DFT results

PBE0-D3(BJ)//ωB97X-D3(BJ) gives the gas-phase dissociative electron attachment e⁻ + Al(CH2Ph)Cl2 → Al(CH2Ph)Cl⁻ + Cl (remark: not checked against measurements) an Eth (thermochemical, 0 K) of 3.19 eV.
r²SCAN predicts that a Zn atom (neighbours O at 1.95, 2.00 and 2.21 Å; H at 1.58 Å; nearest metal Ga at 3.11 Å; 1.58 Å from the defect) at interstitial H (charge -1; as H on metal; nearest metals Zn at 1.6 Å, Ga at 2.2 Å, Ga at 2.4 Å, Ga at 2.9 Å and Ga at 3.0 Å) in a-GaZnO (Ga:Zn = 1:1) (remark: not checked against measurements; a learned potential made the glass; usually not the lowest form at this charge; without the cell's charged background, about 0.2 eV higher per unit of positive charge; with the core hole its sign may differ) has an initial-state Zn 1s core-level binding energy shift relative to the Zn average in the defect-free film of 0.47 eV and an initial-state chemical shift of the Zn 1s XPS binding energy from the same atom's defect-free value of 0.09 eV.
r2SCAN-D4/SMD//B3LYP-D4 predicts that the aqueous cleavage of the Si-Si bond of SiF-Si across the dimer of a nine-atom cage cut from Si(100) and capped with H (a cluster model of silicon) by F⁻ (3 further explicit waters, etchant at 1 mol/L, associative path) (remark: this method missed its lab check) has a Gibbs free energy barrier at 25 °C (largest rise from the reactants or any preceding minimum) of 32.8 kJ mol⁻¹ and a log10 of the per-bond transition state theory rate in s⁻¹ at 25 °C in 1 M etchant of 7.1.
ωB97M-V//ωB97X-D3(BJ) predicts that the gas-phase dissociation CF3OO⁺ (in loosely held pieces) → CF3⁺ + O2 (parent molecule: trifluoromethylperoxyl radical) (remark: not checked against measurements) has a ΔE_diss(0 K) of 0.23 eV.
LDA predicts that rutile TiO2 with 2 Y_Ti and 1 V_O per 8-f.u. cell (lowest arrangement found, (101) film clamped to the lattice of SnO2, space group P1, the ideal rutile cell's axes, single domain at 0 K and fixed strain) (remark: the same calculation in r2SCAN+rVV10 missed its lab check; undoped rutile TiO2 comes out much too soft) has a large-signal εr (E ⊥ film plane, ±1 MV/cm) of 35.3, an induced polarization along the film normal at E = 1 MV/cm (stiffer bias polarity) of 3.03 μC cm⁻² and an electrostatic energy density stored at 1 MV/cm in the dielectrically stiffer direction along the film normal of 1.51 J/cm³.
HSE gives an interstitial Cl atom (Cl(i)) in ferroelectric TaLiO3 in #161 (remark: a lower state may be missing; a further charge may be stable; this method missed its lab check) a most positive stable charge of 5 e and a minimum stable charge state of -1 e.
r²SCAN predicts that P on a lattice site (PGe) in Ge-I (at the measured lattice, charge +1) (remark: such values missed their lab check; one k-point can split like atoms by about 0.3 eV) has an initial-state chemical shift of the Ge 2p binding energy with respect to the defect-free host, averaged over 4 atoms located 2.4 Å from the center of the defect of 0.65 eV and an initial-state chemical shift of the Ge 2p binding energy with respect to the defect-free host, averaged over 11 atoms located 4.0 Å from the center of the defect of 0.25 eV.
ωB97X-D3(BJ) gives the product-side complex on the gas-phase silylation pathway from Al(CH3)2Cl + SiHCl3 to Al(SiCl3)(CH3)2 + HCl (singlet) a H–Cl separation for the bond created by the reaction of 1.31 Å and a H–Cl Mayer BO (bond made in the reaction) of 0.87.